Computed values

Crystal & Case & Functional & Remark & Cd 3d core-level shift relative to the perfect crystal [eV] \\
\hline
cubic CdTe & Y atom occupying a Cd lattice site, charge +1, atom: Cd with 4 Te at 2.82 to 2.89 Å, 4.7 Å from the defect & PBEsol ΔSCF on r2SCAN geometries & such values missed their lab check, which had only other elements & 0.28 \\